Computed values

Formula, Symmetry, Case, Functional, Remark, Result
Pt₃IrSi₂, Cm, -, vdW-DF3-opt2, doubtful: it includes the strain energy of another functional's geometry, E_form -0.7 eV atom⁻¹
InTaSe₄, P2/c, -1% uniaxial strain along [100], DFT (PBEsol), -, DOS within ~0.4 eV of E_F 0.235 states/eV per atom; energy relative to the unstrained structure 0.393 meV per atom; uniaxial stress σ (positive in tension) -0.489 GPa